Calculated properties

1. 1T-SnSe2 (space group P-3m1, No. 164), free-standing 2D crystal, 2 layers: r2SCAN+rVV10 VBM depth below vacuum 6.28 eV
2. TiO2, thin film exposing the (001) face, about 9 Å thick, with S for the outermost O: DFT-PBEsol VBM depth below vacuum 7.17 eV